Compound	Symmetry	Theory	Remark	net spin moment [μB/atom]
Al3InSb4	P-43m, No. 215	r2SCAN meta-GGA	-	0.00
ORa3Sb2	Cmcm, No. 63	r2SCAN+rVV10	-	0.00
Cs2TaNiTe4	C2/c	r2SCAN+rVV10	the magnetic order is undecided	0.12
Ba15CrHf16O48	I4mm	r2SCAN0	the magnetic order is undecided	0.05
ilmenite-type ZnSnO3	R-3	r2SCAN meta-GGA	-	0.00
Co7Nb8O48ScSr16	Fm-3m, No. 225	r2SCAN+U	-	0.00
Ca2Bi2Se5	P-3m1	HSE06+D3	-	0.00
Yb5Si3	P63/mcm	r2SCAN meta-GGA	the magnetic order is undecided	0.17
Hf7O16W	P1, No. 1	r2SCAN0	the magnetic order is undecided	0.08
GeSi3O5	Cmc21	HSE06 hybrid DFT	-	0.00
AgBi3Ge6O18	P1, No. 1	r2SCAN meta-GGA	-	0.00
rock-salt NZr	Fm-3m, No. 225	DFT (PBEsol)	-	0.00
Al3Pd4	R-3, No. 148	r2SCAN meta-GGA	-	0.00
LaSc3Se6	P21/m, No. 11	HSE06 hybrid DFT	-	0.00
MoPb4Sn11Te16	I4/mmm, No. 139	r2SCAN+rVV10	the magnetic order is undecided	0.12
Al2WZn	I4/mmm, No. 139	r2SCAN meta-GGA	-	0.00